DFT results

Formula	Symmetry	System	Theory	Result	expt.
KAuP2	Cm	-	PBEsol	theoretical density 4.820 g cm⁻³; mean NN distance 2.515 Å; unit cell dimension a 10.77 Å; unit-cell parameter b 3.349 Å; c-axis lattice parameter 6.451 Å; interaxial angle β in the conventional cell 118.0 degrees	-
NbTiN	P31m	-	r²SCAN	theoretical density 6.694 g cm⁻³; mean NN distance 2.110 Å; unit cell dimension a 5.238 Å; c-axis lattice parameter 4.847 Å; mean distance d_avg of the 3 nearest atoms from the Ti site 2.081 Å	-
W	Pm-3n	+1.2% (110) biaxial strain	r²SCAN	theoretical density 18.67 g cm⁻³; mean NN distance 2.604 Å; shortest W–neighbor distance in the first coordination shell 2.529 Å; distance from W to its farthest first-shell neighbor 3.133 Å; relative change in the (110) interplanar spacing -1.022 %	unstrained W (β-W (A15), Pm-3n): density 19 g/cm³ (X-ray density from lattice constant)
Hf3VP4	P3m1	-	r²SCAN	theoretical density 8.550 g cm⁻³; mean NN distance 2.541 Å; unit cell dimension a 3.651 Å; c-axis lattice parameter 11.95 Å; mean distance d_avg of the 6 nearest atoms from the V site 2.489 Å	-
Sr2Sn2AsP	Pm	-	PBEsol	theoretical density 5.231 g cm⁻³; mean NN distance 2.872 Å; mean As–neighbor distance (2 nearest neighbors) 2.434 Å; mean P–neighbor distance (2 nearest neighbors) 2.434 Å	-
WTa2Pt	P4/mmm	-	PBEsol	theoretical density 18.71 g cm⁻³; mean NN distance 2.778 Å; unit cell dimension a 4.407 Å; c-axis lattice parameter 3.384 Å; mean distance d_avg of the 12 nearest atoms from the Ta site 2.891 Å	-
MnFe3Au2C2	Pm	-	r²SCAN	theoretical density 11.40 g cm⁻³; mean NN distance 2.140 Å; unit cell dimension a 5.000 Å; unit-cell parameter b 2.885 Å; c-axis lattice parameter 6.681 Å; interaxial angle β in the conventional cell 104.6 degrees	-
MgGa3O	Pm-3m	-	r²SCAN	theoretical density 4.769 g cm⁻³; mean NN distance 2.398 Å; unit cell dimension a 4.429 Å; mean distance d_avg of the 2 nearest atoms from the Ga site 2.214 Å	-
Ba2SrF6	Immm	-	r²SCAN	theoretical density 4.735 g cm⁻³; mean NN distance 2.564 Å; unit cell dimension a 4.285 Å; unit-cell parameter b 6.078 Å; c-axis lattice parameter 12.83 Å; mean distance d_avg of the 8 nearest atoms from the Sr site 2.548 Å	-
Ta4Mo	I4/m	-	r²SCAN	theoretical density 15.53 g cm⁻³; mean NN distance 2.765 Å; unit cell dimension a 7.357 Å; c-axis lattice parameter 3.238 Å; mean distance d_avg of the 14 nearest atoms from the Ta site 3.028 Å	-
Ti2PdPtGe2	P-4m2	-	r²SCAN	theoretical density 8.628 g cm⁻³; mean NN distance 2.564 Å; mean Pt–neighbor distance (8 nearest neighbors) 2.574 Å; mean Pd–neighbor distance (8 nearest neighbors) 2.564 Å	-
pyrite-type SiN2	-	-1.2% (001) biaxial strain	r²SCAN	theoretical density 4.342 g cm⁻³; mean NN distance 1.600 Å; shortest N–neighbor distance in the first coordination shell 1.465 Å; distance from N to its farthest first-shell neighbor 1.465 Å; relative change in the (001) interplanar spacing 0.444 %	-
high-temperature tetragonal NbPO5	-	-	r²SCAN	theoretical density 3.983 g cm⁻³; mean NN distance 1.594 Å; unit cell dimension a 6.436 Å; c-axis lattice parameter 4.104 Å; mean distance d_avg of the 4 nearest atoms from the P site 1.528 Å	-
MgZnGa4O8	F-43m	-	r²SCAN	theoretical density 5.666 g cm⁻³; mean NN distance 1.978 Å; unit cell dimension a 8.350 Å; mean Zn–neighbor distance (4 nearest neighbors) 1.974 Å; mean Mg–neighbor distance (4 nearest neighbors) 1.968 Å	-
WTi2ZrC4	R3m	-	r²SCAN	theoretical density 8.004 g cm⁻³; mean NN distance 2.197 Å; unit cell dimension a 3.130 Å; c-axis lattice parameter 30.72 Å; mean distance d_avg of the 6 nearest atoms from the Zr site 2.296 Å	-
BaCdO2	P3121	-	r²SCAN	theoretical density 5.967 g cm⁻³; mean NN distance 2.254 Å; unit cell dimension a 6.150 Å; c-axis lattice parameter 7.181 Å; mean distance d_avg of the 4 nearest atoms from the Cd site 2.184 Å	-
CdScSe2	R-3m	-	r²SCAN	theoretical density 5.704 g cm⁻³; mean NN distance 2.795 Å; unit cell dimension a 3.868 Å; c-axis lattice parameter 21.26 Å; mean distance d_avg of the 6 nearest atoms from the Cd site 2.972 Å	-
Hf3SnO8	P-43m	-	r²SCAN	theoretical density 9.795 g cm⁻³; mean NN distance 2.058 Å; unit cell dimension a 5.099 Å; mean distance d_avg of the 4 nearest atoms from the Sn site 1.971 Å	-
CsAgHgSe2	I-4m2	-	HSE06	theoretical density 6.668 g cm⁻³; mean NN distance 2.971 Å; unit cell dimension a 4.470 Å; c-axis lattice parameter 14.94 Å; mean distance d_avg of the 4 nearest atoms from the Ag site 2.764 Å	-
Pb4MgTeSe4	I4/m	-	r²SCAN	theoretical density 7.426 g cm⁻³; mean NN distance 2.892 Å; unit cell dimension a 9.714 Å; c-axis lattice parameter 6.144 Å; mean distance d_avg of the 6 nearest atoms from the Mg site 2.905 Å	-
KAgAu2Se2	C2/m	-	r²SCAN	theoretical density 6.708 g cm⁻³; mean NN distance 2.632 Å; unit cell dimension a 9.849 Å; unit-cell parameter b 6.273 Å; c-axis lattice parameter 5.610 Å; interaxial angle β in the conventional cell 93.38 degrees	-
Mg3CdZr4Zn4	I4mm	-	r²SCAN	theoretical density 5.797 g cm⁻³; mean NN distance 2.850 Å; unit cell dimension a 4.413 Å; c-axis lattice parameter 23.88 Å; mean Mg–neighbor distance (12 nearest neighbors) 3.020 Å; mean Cd–neighbor distance (12 nearest neighbors) 3.022 Å	-
InCuSe2	R-3m	-	HSE06	theoretical density 5.252 g cm⁻³; mean NN distance 2.389 Å; unit cell dimension a 4.070 Å; c-axis lattice parameter 22.24 Å; mean distance d_avg of the 6 nearest atoms from the In site 2.756 Å	InCuSe2 (I-42d): density 5.75 g/cm³
Y3PTe2	P-3m1	-	r²SCAN	theoretical density 5.648 g cm⁻³; mean NN distance 2.937 Å; unit cell dimension a 4.189 Å; c-axis lattice parameter 10.70 Å; mean distance d_avg of the 6 nearest atoms from the Te site 3.113 Å	-